Calculated properties

Al2In5N7 (C2, monoclinic), neutral Al vacancy, periodic cell with 28 atoms; DFT-PBEsol; total spin moment per cell: 3.001 μ_B; maximum atom-resolved spin moment: 0.462 μ_B
HfTi2NbN4 (Pmm2), neutral Nb vacancy, 32-atom cell, from the pure elements; DFT-PBE (remark: doubtful); E_form: 1.14 eV